Compound; Case; Theory; Remark; Result
baddeleyite-type hafnium oxide; Ti_Hf–Va_O pair, charge +2, on the O site with 3 Hf at 2.04 to 2.14 Å; r2SCAN; -; "Bader atomic charge at a single O site (distance to defect centre: 3.0 Å) -1.30 e; Bader atomic charge at a single O site (distance to defect centre: 3.1 Å) -1.30 e; Bader atomic charge at a single O site (distance to defect centre: 3.2 Å) -1.30 e; average Bader charge of 2 O atoms 3.3 Å from the defect center -1.36 e; Bader atomic charge at a single Hf site (distance to defect centre: 3.3 Å) 2.61 e; average Bader charge of 2 Hf atoms 3.8 Å from the defect center 2.67 e"
hydroxylated α-Al2O3(0001) termination with 15.3 μ-OH/nm²; "O atom (in a molecule with no bond to the surface; bonded to H and C; accepting an H bond from O, donating an H bond to O) of intact adsorbed hexafluoroacetylacetone (enol), coverage 0.73 per nm²"; r2SCAN on r2SCAN+rVV10 geometries; "at best metastable, as a reacted form is lower; less sure, as electrons probably drifted into a level that the hole pulls down"; "final-state Bader charge of O, including the core-hole charge -0.75 e; core-hole-induced increase in the adsorbate's Bader electron count (overestimates CT) 0.35"